Calculated properties

When wurtzite AlN with Y on 8.33% of the cation sites ((0001) film at 0% biaxial strain, one quasi-random Al44Y4N48 cell, uniform polarization reversal through the layered hexagonal structure) is calculated with r2SCAN meta-GGA (remark: the same calculation in r2SCAN+rVV10 missed its lab check; real films switch at far lower fields), the intrinsic coercive field from the path's steepest slope (forward) is 34.7 MV/cm and the intrinsic coercive field from the path's steepest slope (backward) is 34.6 MV/cm.